Calculations on Ge substituting for As (4-fold site) in La₂Rh₄NiAs₃ (space group C222) (1-in-9 replacement) with PBEsol (remark: doubtful: it relaxed to a cell whose proportions differ from the given one's by over 8%) yield a substitutional energy of 0.45 eV. With HSE06, we obtain for Li substituting for Cu (site 9 of 10) in AgCu₁₉ (space group P1̄) (1-in-38 replacement) a substitutional energy of -0.15 eV. Calculations on Hf substituting for Ta (site 2 of 2) in Ta₂WMoN₄ (space group P2/m) (1-in-8 replacement) with r²SCAN (remark: doubtful) yield a substitutional energy of -0.93 eV. Calculations on Pb substituting for Al in Y₂Cu₃Zn₄Al (space group P4̄m2) (1-in-4 replacement) with SOGGA11 (remark: doubtful: it includes the strain energy of another functional's geometry) yield a substitutional energy of 0.44 eV. Calculations on Pb substituting for Ge in YCu₆Ge₂ (space group P4/mmm) (1-in-8 replacement) with HSE06 yield a substitutional energy of 1.47 eV. Calculations on C substituting for B (site 1 of 3) in NbW2MoB4 (space group Amm2) (1 in 12) with PET-OMat-S (machine-learned potential) yield a substitutional energy of 2.28 eV. Calculations on Sn substituting for Pt in Cr3Si-type V₃Pt (1-in-8 replacement) with r²SCAN yield a substitutional energy of 1.52 eV. With r²SCAN, we obtain for Au substituting for Pd in Ti₂IrPdCu₂Al₂ (space group P4̄m2) (1-in-4 replacement) a substitutional energy of 0.56 eV. With HSE06, we obtain for Hf substituting for Nb in fergusonite yttrium niobate (1-in-4 replacement) a substitutional energy of 1.36 eV. With PBEsol+D3(BJ), we obtain for Cd substituting for Al in Ag2Zn3Al2 (space group C2/m) (1 in 8) (remark: doubtful: it includes the strain energy of another functional's geometry) a substitutional energy of 0.13 eV. With HSE06, we obtain for Ga substituting for Ge (site 2 of 2) in SnGe₃O₈ (space group C2) (1-in-6 replacement) (remark: doubtful: it includes the strain energy of another functional's geometry) a substitutional energy of 2.81 eV. Calculations on Cu substituting for Ga in La₂InGa (space group P4/mmm) (1-in-8 replacement) with LDA (remark: doubtful: it includes the strain energy of another functional's geometry) yield a substitutional energy of 1.15 eV.